With r2SCAN on HSE06 geometries, we obtain for In-site Mg in bixbyite In2O3 (space group No. 206) (charge 0, spin 1/2, on the In site with 6 O at a mean 2.19 Å, about C2 symmetry, nucleus: In with 6 O at 2.17 to 2.23 Å, 2.23 Å from the atom with the most spin, mean of 2 alike) (remark: a lower, rearranged state exists) an indium-115 quadrupole coupling constant eQV_zz/h of 141 MHz and a net spin within the atom's Voronoi cell of -0.004 electrons.
Calculations on Ga-site Os in InGaZnO4 (space group No. 10) (Ga and Zn ordered in rows, charge +2, spin 1/2, about Cs symmetry, nucleus: In with 6 O at 2.15 to 2.28 Å, 3.72 Å from the atom with the most spin) with PBEsol on HSE06 geometries yield an indium-115 quadrupole coupling constant eQV_zz/h of 196 MHz and a net spin within the atom's Voronoi cell of 0.001 electrons.